Simulation summary

compound, system, method, E_mix (reference: SnGePI and SnGePBr sheets of the same type) [meV per atom]
ordered SnGePI0.5Br0.5, two-dimensional crystal, r2SCAN meta-GGA, 1.337